First-principles data

When Sc3Rh4Zn (R-3m) is calculated with PET-OMat-S (machine-learned potential) (remark: without LO-TO splitting), the highest phonon wavenumber at q = 0 (without LO–TO splitting) is 266 cm⁻¹.

When Ag3Ga2 (R-3) is calculated with PET-MAD-S 1.6 (machine-learned potential) (remark: without LO-TO splitting), the highest phonon wavenumber at q = 0 (without LO–TO splitting) is 210 cm⁻¹.

We ran DFT-PBEsol on ordered In0.75Ga0.25P0.25Sb0.75 (Cm, monoclinic) (remark: without LO-TO splitting) and found that its highest phonon wavenumber at q = 0 (without LO–TO splitting) is 325 cm⁻¹.

We ran DFT-PBEsol on Cs4RhO4 (C2/m, monoclinic) (remark: without LO-TO splitting) and found that its highest phonon wavenumber at q = 0 (without LO–TO splitting) is 635 cm⁻¹.

We ran DFT-PBEsol on ordered Na0.5Li0.5O (P63/mmc, hexagonal) (remark: without LO-TO splitting) and found that its highest phonon wavenumber at q = 0 (without LO–TO splitting) is 876 cm⁻¹.

When ordered Zr0.5Ti0.5As (R3m, rhombohedral) is calculated with DFT-PBEsol (remark: without LO-TO splitting), the highest phonon wavenumber at q = 0 (without LO–TO splitting) is 301 cm⁻¹.

When La2RhAs2 (P63/mmc, hexagonal) is calculated with DFT-PBEsol (remark: without LO-TO splitting), the highest phonon wavenumber at q = 0 (without LO–TO splitting) is 229 cm⁻¹.

We ran DFT-PBEsol on Y4ScAu5 (P4/mmm, tetragonal) (remark: without LO-TO splitting) and found that its highest phonon wavenumber at q = 0 (without LO–TO splitting) is 219 cm⁻¹.

We ran DFT-PBEsol on NbW2Si6 (I4/mmm, tetragonal) (remark: without LO-TO splitting) and found that its highest phonon wavenumber at q = 0 (without LO–TO splitting) is 427 cm⁻¹.

When CdHg2Zn2Te5 (R3m) is calculated with DFT-PBEsol (remark: without LO-TO splitting), the highest phonon wavenumber at q = 0 (without LO–TO splitting) is 185 cm⁻¹.

We ran PET-OMAD-S (machine-learned potential) on MgSc3In2 (P-3m1) (remark: without LO-TO splitting) and found that its highest phonon wavenumber at q = 0 (without LO–TO splitting) is 256 cm⁻¹.

We ran DFT-PBEsol on ordered CoSn0.5Ge0.5 (P21/c, monoclinic) (remark: without LO-TO splitting) and found that its highest phonon wavenumber at q = 0 (without LO–TO splitting) is 316 cm⁻¹.

We ran PET-OMat-S (machine-learned potential) on Cs5AuAs2 (R-3m) (remark: without LO-TO splitting) and found that its highest phonon wavenumber at q = 0 (without LO–TO splitting) is 172 cm⁻¹.

When LaFe2PN (Cmcm, orthorhombic) is calculated with DFT-PBEsol (remark: without LO-TO splitting), the highest phonon wavenumber at q = 0 (without LO–TO splitting) is 788 cm⁻¹.

When YNiF5 (C2/c, monoclinic) is calculated with DFT-PBEsol (remark: not the ground state; without LO-TO splitting), the highest phonon wavenumber at q = 0 (without LO–TO splitting) is 551 cm⁻¹.

When V8Mo3 (C2/m, monoclinic) is calculated with DFT-PBEsol (remark: without LO-TO splitting), the highest phonon wavenumber at q = 0 (without LO–TO splitting) is 288 cm⁻¹.

When TaTe2Br2 (C2/m) is calculated with DFT-PBEsol (remark: without LO-TO splitting), the highest phonon wavenumber at q = 0 (without LO–TO splitting) is 217 cm⁻¹.

We ran EAM (force field) on Zr8Au (I4/mmm, tetragonal) (remark: without LO-TO splitting) and found that its highest phonon wavenumber at q = 0 (without LO–TO splitting) is 168 cm⁻¹.

We ran DFT-PBEsol on La6Ag5Al (Cmmm) (remark: without LO-TO splitting) and found that its highest phonon wavenumber at q = 0 (without LO–TO splitting) is 199 cm⁻¹.

We ran DFT-PBEsol on Fe4CoSi (P4/mmm, tetragonal) (remark: without LO-TO splitting) and found that its highest phonon wavenumber at q = 0 (without LO–TO splitting) is 375 cm⁻¹.

When W2CoNi (C2/m) is calculated with DFT-PBEsol (remark: without LO-TO splitting), the highest phonon wavenumber at q = 0 (without LO–TO splitting) is 237 cm⁻¹.

When Sr2CaMg3 (P4/mmm, tetragonal) is calculated with DFT-PBEsol (remark: without LO-TO splitting), the highest phonon wavenumber at q = 0 (without LO–TO splitting) is 190 cm⁻¹.

We ran PET-OMat-S (machine-learned potential) on ScCuSnSe2Te (Cmcm) (remark: without LO-TO splitting) and found that its highest phonon wavenumber at q = 0 (without LO–TO splitting) is 231 cm⁻¹.

When Fe13Si2 (C2/m, monoclinic) is calculated with DFT-r2SCAN (remark: doubtful; without LO-TO splitting), the highest phonon wavenumber at q = 0 (without LO–TO splitting) is 352 cm⁻¹.

We ran MACE-MPA-0 (machine-learned potential) on NiZn2Al6 (P-62m, hexagonal) (remark: without LO-TO splitting) and found that its highest phonon wavenumber at q = 0 (without LO–TO splitting) is 291 cm⁻¹.

When PdGa3 (Cmcm) is calculated with DFT-PBEsol (remark: without LO-TO splitting), the highest phonon wavenumber at q = 0 (without LO–TO splitting) is 232 cm⁻¹.

We ran DFT-PBEsol on Ga2AlBAs4 (R3m, rhombohedral) (remark: without LO-TO splitting) and found that its highest phonon wavenumber at q = 0 (without LO–TO splitting) is 631 cm⁻¹.

We ran DFT-r2SCAN on MnFeGa (I4mm, tetragonal) (remark: doubtful: it relaxed to a cell whose proportions differ from the given one's by over 8%; without LO-TO splitting) and found that its highest phonon wavenumber at q = 0 (without LO–TO splitting) is 252 cm⁻¹.

We ran DFT-PBEsol on V4SnC2Se (P-6m2, hexagonal) (remark: without LO-TO splitting) and found that its highest phonon wavenumber at q = 0 (without LO–TO splitting) is 685 cm⁻¹.

We ran DFT-r2SCAN on CaRuO3 (R-3c) (remark: doubtful; without LO-TO splitting) and found that its highest phonon wavenumber at q = 0 (without LO–TO splitting) is 656 cm⁻¹.

When RuCo2GeSi2 (P4mm, tetragonal) is calculated with DFT-PBEsol (remark: without LO-TO splitting), the highest phonon wavenumber at q = 0 (without LO–TO splitting) is 396 cm⁻¹.

We ran DFT-PBEsol on BaMoSbO6 (P312, trigonal) (remark: without LO-TO splitting) and found that its highest phonon wavenumber at q = 0 (without LO–TO splitting) is 681 cm⁻¹.